Computed values

PBEsol0 predicts that K4F3Br in Pmmm has a calculated VBM–CBM gap of 6.45 eV.
HSE06+D3(BJ) gives C16H4Cl4N4 in P-1 a calculated VBM–CBM gap of 2.28 eV.